## a free-standing (0001) film of 6 cation layers cut from wurtzite (P63mc) GaN, 2×2 cell, with 2 × (Cl⁻ added on the positive face and H⁺ added on the negative face) per 35 Å² cell
r²SCAN+rVV10 results
remark: not checked against measurements
mean bond length of Cl bound to 1 cation (at the polarization's positive face): 2.19 Å
mean Bader charge of Cl bound to 1 cation (at the polarization's positive face): -0.64 e
mean bond length of Cl bound to 3 cations (at the polarization's positive face): 2.58 Å
mean Bader charge of Cl bound to 3 cations (at the polarization's positive face): -0.62 e
mean bond length of N bound to 4 cations (at the polarization's positive face): 1.96 Å
mean Bader charge of N bound to 4 cations (at the polarization's positive face): -1.59 e

## suspended 8-cation-layer-thick TiO₂ membrane cut parallel to the (100) plane of anatase (I41/amd), 2×1 cell, with 2 × (O replaced by 2 Cl) on each face per 72 Å² cell
r²SCAN+rVV10 results
remark: not checked against measurements
mean bond length of Cl bound to 1 cation (at the surface): 2.21 Å
mean Bader charge of Cl bound to 1 cation (at the surface): -0.52 e
mean bond length of Cl bound to 2 cations (at the surface): 2.48 Å
mean Bader charge of Cl bound to 2 cations (at the surface): -0.58 e
mean bond length of O bound to 2 cations (at the surface): 1.81 Å
mean Bader charge of O bound to 2 cations (at the surface): -1.01 e